Compound; Case; Method; Remark; log₁₀ of the equilibrium fractional surface coverage of the undissociated molecule at 250 °C, reactions excluded
clean TiN(100); "H2 adsorbed on a full inhibitor layer of pivalic acid (bound by tBuCOOH → C5H9O2* + ½ H2; 3.9 per nm²), surface cell area 1.78 nm², p = 10 Pa"; transition-state theory on rev-vdW-DF2//r2SCAN+rVV10; "r2SCAN+rVV10 missed its lab check on layers' densities and losses; the reference surface relaxed to a lower form"; -8.3